r²SCAN+rVV10 predicts that Cs3InI4 (Cmmm) has a ⟨q_Bader⟩(Cs) of 0.81 e, a ⟨q_Bader⟩(In) of 0.66 e and a ⟨q_Bader⟩(I) of -0.77 e.

r2SCAN meta-GGA predicts that K2Eu(CO3)2 (R-3m) has an E_hull of 10 meV/atom, a cohesive energy per atom of 5.41 eV per atom and a ρ_calc of 3.57 g/cm³.